CoFe3Ni2 [P4/mmm, No. 123], under biaxial strain of -1% in the (001) plane by GGA-PBE -> density of states within about 0.2 eV of the Fermi energy 0.872 states/eV per atom, spin polarization near the Fermi level -52.90 %, largest local spin magnetic moment μ_spin 2.646 μ_B, E(ε) − E(0) 1.730 meV per atom, average of the two in-plane principal stresses (tension taken as positive) -2.343 GPa
BCaNi6Zr [P4mm, No. 99] by LAK -> density of states within about 0.2 eV of the Fermi energy 0.355 states/eV per atom